First-principles data

Q: What does r²SCAN give for the (110) surface of Au1 In1 Mg1 (space group F-43m) (4.5 Å film)?
A: The work function is 3.97 eV.

Task: estimate the HISS result for the (110) surface of Ti3TaNb (space group C2/m) (12.8 Å film).
Answer: work function 3.52 eV

Q: What does PBEsol give for a (001) film of CoNi2 (about 12 Å thick ({111} on the underlying cubic axes), with Pt for the outermost Ni)?
A: The work function is 5.48 eV.

Q: What does HSE06 give for the (100) surface of Cr1 W8 (space group I4/mmm) (9.4 Å film)?
A: The work function is 4.25 eV.

Task: estimate the r²SCAN result for the (110) surface of As2 Rb3 (space group C2/c) (12.6 Å film).
Answer: work function 1.90 eV

Task: estimate the PBEsol result for the (110) surface of Bi3 Sb2 Te2 (space group C2/m) (8.5 Å film).
Answer: work function 4.66 eV

Task: estimate the r²SCAN result for the (101) surface of Ag4 Pd1 Zn5 (space group P4/mmm) (6.0 Å film).
Answer: work function 4.11 eV

Q: What does sX-LDA give for the (100) surface of Ag1 Mg6 Rh1 (space group I4/mmm) (9.1 Å film)?
A: The work function is 3.98 eV.

Q: What does HSE06 give for the (11-20) surface of C1 Hf2 Sn1 (space group R3m) (6.6 Å film)?
A: The work function is 3.61 eV.

Task: estimate the LDA result for the (10-11) surface of Al2 La1 Y4 (space group R-3m) (13.5 Å film).
Answer: work function 3.22 eV

Task: estimate the HISS result for the (100) surface of SrCa2Cu9 (space group C2/m) (8.4 Å film).
Answer: work function 3.23 eV

Task: estimate the PBEsol result for the (110) surface of Ca1 Ni5 Sc4 (space group P4/mmm) (9.0 Å film).
Answer: work function 3.35 eV